[DFT-r2SCAN] InGaZnO₄ quenched into the amorphous state at 270 K ps⁻¹, O atom (neighbours Ga at 1.94 Å (which has 4 O), Zn at 2.03 Å (5 O), Ga at 2.04 Å (5 O), Zn at 2.07 Å (4 O); 2.33 Å from the defect) at interstitial H (charge 0; as H on metal; nearest metals Zn at 1.7 Å, In at 2.1 Å, Ga at 2.7 Å, Zn at 2.8 Å and Ga at 3.0 Å) (remark: a learned potential made the glass; the structure isn't a minimum in HSE06; this form is never the stable one in HSE06): s-projected atomic spin population (PAW sphere) = 0.004 electrons, α minus β p-electron population in the atom's PAW sphere = 0.113 electrons